Calculated properties

With transition-state theory on rev-vdW-DF2//r2SCAN+rVV10, we obtain for the reaction N-H* + SiH3(NSi2H6) → N-SiH2(NSi2H6)* + H2 (first ligand exchange) on β-Si3N4(0001) substrate with reactive-site densities of 6.0 NH2/nm² and 6.0 NH/nm² (1.50 nm² simulation cell) (remark: r2SCAN+rVV10 missed its lab check on barriers) a common logarithm of the rate constant in s⁻¹ for the adsorbed reactant to cross the barrier at 300 °C of 1.5 and a common logarithm of the rate constant in s⁻¹ for the adsorbed reactant to cross the barrier at 400 °C of 2.9. Calculations on a slab model of the monoclinic HfO2 (-111) surface (P21/c, free-standing, 6 cation layers) (bare, doped with 1 N for O and 1 F for O per 44 Å² cell, dopants in the middle layers) with r2SCAN+rVV10 (remark: not checked against measurements) yield a mean number of cations bound to F of 3, an avg. bond length (F) of 2.190 Å, an average net Bader charge per F atom of -0.79 e, a mean number of cations bound to N of 4, an avg. bond length (N) of 2.100 Å and an average net Bader charge per N atom of -1.68 e. Calculations on a C atom (in C4H10Ga; bonded to 2 H, C and Ga; one of 2 alike) of reacted GaEt3 (split into C4H10ClGa (with Cl from the slab, with no bond to the surface) and C2H5 (on Si)) on Si(100)-(2×1), with one Cl on each dimer atom (coverage 0.85 per nm²) with r2SCAN+rVV10 (remark: other products may be lower) yield an interatomic distance between bonded C and H atoms of 1.09 Å, a C-C bond distance of 1.53 Å, an interatomic distance between bonded C and Ga atoms of 1.96 Å and a height relative to the topmost heavy atom of the surface before adsorption of 2.7 Å. Calculations on bis(tert-butylimido)bis(dimethylamido)molybdenum adsorbed on a full inhibitor layer of acetylacetone (enol) (bound by Hacac → C5H7O2* + ½ H2; 3.3 per nm²) on bare (110) face of molybdenum (1.54 nm² periodic slab model) with transition-state theory on r2SCAN+rVV10 (remark: not checked against measurements; with estimated vibrations) yield a log10(k_des/s⁻¹) for molecular desorption at 150 °C of 11.7. With r2SCAN+rVV10, we obtain for the reaction [C2F3O2]* + HfCl4 → Cl* + [C2F3O2]HfCl3* at a full inhibitor layer of CF3COOH (bound by CF3COOH → C2O2F3* + ½ H2; 6.1 per nm²), less one molecule per cell, on bare (111) face of copper (1.48 nm² periodic slab model) a dTS(Hf–O), reacting atoms of 2.10 Å, a dTS(Hf–Cl), reacting atoms of 3.15 Å and a dTS(Cl–Cu), reacting atoms of 2.70 Å. Calculations on a germanium-for-aluminum substitution (Ge(Al)) in sapphire (Al2O3) (q = -3, Ge relaxed off-site, no electron–phonon scattering, defect density 1e20 cm⁻³) with r2SCAN + T-matrix and Boltzmann transport (remark: this method missed its lab check on dopants that give free carriers; the defect's scattering is probably a little low) yield an average defect scattering rate of 2 THz phonons from the force-constant difference alone of 4.8 ns⁻¹, an average defect scattering rate of 3 THz phonons from the force-constant difference alone of 37 ns⁻¹, an average defect scattering rate of 4 THz phonons from the force-constant difference alone of 170 ns⁻¹, an average defect scattering rate of 6 THz phonons from the force-constant difference alone of 390 ns⁻¹, an average defect scattering rate of 8 THz phonons from the force-constant difference alone of 280 ns⁻¹ and an average defect scattering rate of 12 THz phonons from the force-constant difference alone of 300 ns⁻¹. Calculations on a Zn atom (with a share of the trapped electrons; neighbours O at 1.94 and 2.06 Å; nearest metal Zn at 2.50 Å; 1.07 Å from the defect) at an O vacancy holding one H (charge -1; as H on metal; the missing O was bonded to 4 Zn; nearest metals Zn at 1.1 Å, Zn at 1.6 Å, Zn at 2.2 Å, Zn at 3.2 Å and Zn at 3.3 Å) in amorphous phase of In-Ga-Zn-O with 1:1:4 cation stoichiometry with HSE06 on r2SCAN geometries (remark: such values missed their lab check; a learned potential made the glass; metals trap two of the electrons, and in HSE06 such forms are almost never as stable as charge +1; includes a lasting rearrangement of the glass) yield a nuclear quadrupole coupling constant C_Q of ⁶⁷Zn of 40.7 MHz and a quadrupolar asymmetry of 0.72. With RPBE, we obtain for the C interstitial solute at the 64° (8 -9 1 12)/(3 2 -5 -18) asymmetric GB in hcp-Ru (site no. 78 of 106 in order of increasing energy from a machine-learning potential, 0.8 solutes per nm²) (remark: not checked against measurements; it moved off that site as it relaxed) a segregation energy relative to the most stable bulk Ru site (negative = bound) of -0.56 eV. Calculations on the reaction CH3CH2C(O)CHCCHC* + O* → CH3CH2C(O)CHCCC* + OH* on Ir(211) with RPBE//rev-vdW-DF2 yield an activation barrier with respect to the separately adsorbed reactants of 1.98 eV. With r2SCAN+rVV10, we obtain for the reaction Hf(NMe2)4 → Hf(NMe2)3* + NMe2* (Hf(NMe2)4 = tetrakis(dimethylamido)hafnium) at a full inhibitor layer of methanesulfonic acid (bound by MeSO3H → CH3SO3* + ½ H2; 6.1 per nm²) on bare (110) face of tungsten (1.48 nm² periodic slab model) (remark: not checked against measurements; an inhibitor lifts off the surface, over an unknown barrier; from a constrained structure, not a true saddle; includes a rearrangement of the surface; the inhibitors move aside, over an unknown barrier) an apparent activation energy relative to the separated reactants of 3.09 eV, an activation barrier from the adsorbed state of 3.89 eV and a ΔETS = ETS(with inhibitor) − ETS(without inhibitor), best site on each surface of 6.68 eV. Calculations on the reaction O-H* + HfCpCl3 → O-HfCl3* + CpH (HfCpCl3 = trichloro(cyclopentadienyl)hafnium) on amorphous SiO2 with 4.1 OH/nm² (at a gas pressure of 10 Pa, in a 1.45 nm² simulation cell) with transition-state theory on optB88-vdW//r2SCAN+rVV10 (remark: r2SCAN+rVV10 missed its lab check on sticking probabilities; one patch of a glass that a learned potential made; the adsorbed and transition states count from slightly different forms of the surface; the reference surface relaxed to a lower form; the slab has a lower form; with estimated vibrations) yield a log10 of the rate constant from the adsorbed state in s⁻¹ at 250 °C of 3.5. Calculations on an O atom (bonded to 1 Ga and 2 Zn; 3.96 Å from the defect) at interstitial H (charge -1; as H on metal; nearest metals Zn at 1.6 Å, Zn at 1.7 Å, Ga at 3.7 Å, In at 3.8 Å and Zn at 3.9 Å) in reduced-density amorphous InGaZnO4 (ρ = 4.75 g cm⁻³) with DFT (r2SCAN) (remark: not checked against measurements; a learned potential made the glass; usually not the lowest form at this charge; includes a lasting rearrangement of the glass; without the cell's charged background, about 0.2 eV higher per unit of positive charge; with the core hole its sign may differ) yield an initial-state O 1s core-level binding energy shift relative to the O average in the defect-free film of -0.17 eV and an initial-state O 1s core-level binding energy shift relative to the same atom in the defect-free structure of 0.03 eV.